RuTi in Pm-3m, H at an interstitial site, most stable site, H next to 2 Ru and 2 Ti
functional: r²SCAN
shortest hydrogen-ruthenium distance: 1.69 angstrom
shortest hydrogen-titanium distance: 1.97 angstrom
distance between the H atom and the closest Ru site of the perfect lattice: 1.59 angstrom

H at the (20-21)[1-210] symmetric tilt grain boundary in hcp Ru, interstitial, 1.39 solute atoms per nm²
functional: r²SCAN
shortest hydrogen-ruthenium distance: 1.90 angstrom
Bader charge of the H solute: -0.21 e
normal expansion relative to the clean grain boundary: 0.02 angstrom

RuSi in Pm-3m, H hopping between interstitial positions, at the highest saddle for diffusion in three dimensions, H next to 3 Ru and 2 Si
functional: r²SCAN
shortest hydrogen-ruthenium distance: 1.68 angstrom
shortest hydrogen-silicon distance: 1.74 angstrom
distance between the H atom and the closest Si site of the perfect lattice: 1.53 angstrom
jump length of H: 1.09 angstrom

RuAl in Pm-3m, bound H–vacancy pair, with the vacancy on the Al site,, H next to 1 Ru and 1 Al, one Ru atom moved from its own site to a site of Al
functional: r²SCAN
shortest hydrogen-ruthenium distance: 1.65 angstrom
shortest hydrogen-aluminum distance: 2.14 angstrom
H–vacancy distance (vacancy on the nearest ideal Ru site): 1.29 angstrom

RuO₂ in P4₂/mnm, bound H–vacancy pair, with the vacancy on the O site,, H next to 3 Ru and 1 O
functional: r²SCAN
remark: run without spin, though r2SCAN would give the crystal moments
shortest hydrogen-ruthenium distance: 1.93 angstrom
shortest hydrogen-oxygen distance: 2.48 angstrom
H–vacancy distance (vacancy on the nearest ideal O site): 0.03 angstrom